EV93 run on FeSi [Pm-3m], Au substituting for Fe, 1 in 16 finished: average DOS within approximately ±0.4 eV of the Fermi level = 0.580 states/eV per atom, spin polarization near the Fermi level = 29.68 %, total magnetization of the cell = 2.683 μB, maximum site-projected spin moment = 0.507 μB
PBEsol run on Al4HfZr2C6 [R3m] finished: average DOS within approximately ±0.4 eV of the Fermi level = 0.151 states/eV per atom
HISS run on CuGaGe [#216] (remark: doubtful) finished: average DOS within approximately ±0.4 eV of the Fermi level = 0.278 states/eV per atom
mBEEF run on AuCu2InS4 [#121], neutral Cu vacancy, 32 atoms/cell (remark: doubtful: the average over energy may be far from the value at the Fermi level itself, and can even change the other way) finished: average DOS within approximately ±0.4 eV of the Fermi level = 0.622 states/eV per atom
AM05 run on AlB2-type zirconium diboride finished: average DOS within approximately ±0.4 eV of the Fermi level = 0.104 states/eV per atom
PBEsol run on Y6SbP2S3 [#2] finished: average DOS within approximately ±0.4 eV of the Fermi level = 0.313 states/eV per atom
PBEsol run on Mg2Ga [#190], Sn-for-Mg substitution (13-fold site), 2.78% Sn doping finished: average DOS within approximately ±0.4 eV of the Fermi level = 0.356 states/eV per atom
AM05 run on W4Al3InO16 [#2] finished: average DOS within approximately ±0.4 eV of the Fermi level = 0.442 states/eV per atom
r²SCAN run on TiTaNb6 [#38], Mn-for-Nb substitution (site 2 of 4), sublattice concentration 1/24 finished: average DOS within approximately ±0.4 eV of the Fermi level = 1.304 states/eV per atom
TPSS run on Ru2BiO6 [#162] finished: average DOS within approximately ±0.4 eV of the Fermi level = 0.773 states/eV per atom
LDA run on Pd4Ni5 [#139] finished: average DOS within approximately ±0.4 eV of the Fermi level = 1.570 states/eV per atom, spin polarization near the Fermi level = -51.30 %, maximum site-projected spin moment = 0.724 μB
optB88-vdW run on MgTiPd [#129], Ta-for-Ti substitution, sublattice concentration 1/8 finished: average DOS within approximately ±0.4 eV of the Fermi level = 0.572 states/eV per atom